Calculated properties

[DFT-r2SCAN] Nb2Co2In (space group P4/mbm, No. 127): formation energy = -0.1 eV/atom
[DFT-r2SCAN] CaCu3AuAl8 (space group C2/m, No. 12): formation energy = -0.3 eV/atom
[DFT-PBEsol] Co3PdNi (space group R3m): formation energy = 0.1 eV/atom
[SevenNet-l3i5 (machine-learned potential)] HfTi5N5 (space group C2/m, No. 12): formation energy = -1.7 eV/atom
[DFT-PBEsol] PdPtNi2Ge2 (space group P21/m, No. 11): formation energy = -0.5 eV/atom
[DFT-PBEsol] Al2PSb (space group I-42d, No. 122): formation energy = -0.3 eV/atom
[optB88-vdW] 6H-BaTiO3 (remark: doubtful: it includes the strain energy of another functional's geometry): formation energy = -3.5 eV/atom; vs experimental value: BaTiO3 (P4mm): formation enthalpy -1659.8 kJ/mol (298 K)
[DFT-HSE06] monoclinic WO3 (space group P21/c) (remark: doubtful: it includes the strain energy of another functional's geometry): formation energy = -2.1 eV/atom; vs experimental value: formation enthalpy -201.45 kcal/mol (298 K, yellow form)
[DFT-PBEsol] Zr2Hf4SeS (space group Amm2, No. 38): formation energy = -0.8 eV/atom
[PET-OMat-S (machine-learned potential)] Mn2CoPd3Ni9 (space group Cm): formation energy = 0.0 eV/atom
[MACE-MPA-0 (machine-learned potential)] MgZnSn6O8, free-standing 2D crystal: formation energy = -1.5 eV/atom
[AM05] Cu3Al5 (space group C2/m, No. 12) (remark: doubtful: it includes the strain energy of another functional's geometry): formation energy = -0.1 eV/atom
[rVV10] MoSSe (space group Pnnm, No. 58): formation energy = -0.8 eV/atom
[rev-vdW-DF2] SnPtTe2S2 (space group P-1): formation energy = -0.3 eV/atom
[TM] Au6InBi5 (space group R32, No. 155) (remark: doubtful: it includes the strain energy of another functional's geometry): formation energy = 0.0 eV/atom
[SOGGA] KPtF6 (space group R-3m, No. 166) (remark: doubtful: it includes the strain energy of another functional's geometry): formation energy = -1.7 eV/atom
[AM05] Ba3Sr5Mg (space group Imm2, No. 44) (remark: doubtful: it includes the strain energy of another functional's geometry): formation energy = 0.0 eV/atom
[DFT-r2SCAN] Co2NiPtCu6 (space group Pm): formation energy = 0.0 eV/atom
[DFT-PBEsol] SnPbSi8Ge8C2 (space group P1, No. 1): formation energy = 0.2 eV/atom
[DFT (LDA)] Cu2ZnBr4 (space group I-42m) (remark: doubtful: it includes the strain energy of another functional's geometry): formation energy = -0.7 eV/atom
[DFT-HSE06] WMnFeAl (space group F-43m, No. 216) (remark: doubtful: it includes the strain energy of another functional's geometry): formation energy = 0.3 eV/atom
[MS-B86bl] SrGeSe3 (space group C2/m, No. 12) (remark: doubtful: it includes the strain energy of another functional's geometry): formation energy = -0.9 eV/atom
[LAK] HfTeH2 (space group R3m, No. 160) (remark: doubtful: it includes the strain energy of another functional's geometry): formation energy = -0.5 eV/atom
[MACE-MPA-0 (machine-learned potential)] NiSe (space group R-3m, No. 166), free-standing 2D crystal, 1L (remark: doubtful: it includes the strain energy of another functional's geometry): formation energy = -0.3 eV/atom